crystal	space group	functional	volume [Å³ per atom]
Ni6In2BiSb	Pmm2	MACE-MPA-0 (machine-learned potential)	16.3